r2SCAN+rVV10 predicts that one NH3 molecule on free-standing graphene with a ten-atom hole (two fused rings) whose 8 rim atoms each carry one H (at the transition state for passing through) (remark: within the noise) has a harmonic wavenumber of the guest with the sheet held still (11th highest mode) of 91 cm-1.
RPBE//r2SCAN+rVV10 gives an inhibitor layer of aniline (bound by aniline → C6H6N* + ½ H2) on Cu(111) (clean surface) (1.48 nm² cell) (remark: r2SCAN+rVV10 missed its lab check on layers' densities and losses) a reaction energy per added molecule (from 0 to 0.7 per nm²) of 1.34 eV, a reaction energy per added molecule (from 0.7 to 1.3 per nm²) of 1.43 eV, a reaction energy per added molecule (from 1.3 to 2 per nm²) of 1.14 eV, a reaction energy per added molecule (from 2 to 2.7 per nm²) of 1.17 eV, a reaction energy per added molecule (from 2.7 to 3.4 per nm²) of 0.97 eV and a reaction energy per added molecule (from 3.4 to 4 per nm²) of 1.04 eV.
ωB97M-V/SMD//B3LYP-D4 predicts that the reaction SiF3-OSi(CH3)3 + HF2⁻ (aqueous Si–O cleavage, cluster model for silylated oxides or low-k films) (3 further explicit waters, etchant at 1 mol/L, associative path) (remark: this method missed its lab check; the change with temperature is unreliable; rough, as its top isn't a saddle) has a Gibbs energy barrier at 80 °C (largest rise from the reactants or any minimum reached first) of 40.5 kJ/mol and a log10 of the Eyring rate per bond in s⁻¹ (80 °C, 1 mol/L of etchant) of 6.9.
r2SCAN+rVV10 gives a t-ZrO2 (112) slab in vacuum (P42/nmc, 8 cation layers) (indexed on a 3.6 × 3.6 × 5.2 Å cell, with 5 H2O taken up on each face per 37 Å² cell) (remark: not checked against measurements; it may have no barrier to the lower form; only metastable) a mean bond length of OH bound to 3 cations (at the surface) of 2.35 Å, a mean Bader charge of OH bound to 3 cations (at the surface) of -0.70 e, a mean Bader charge of H2O bound to no cations (at the surface) of -0.01 e, a mean bond length of H2O bound to 1 cation (at the surface) of 2.45 Å and a mean Bader charge of H2O bound to 1 cation (at the surface) of -0.02 e.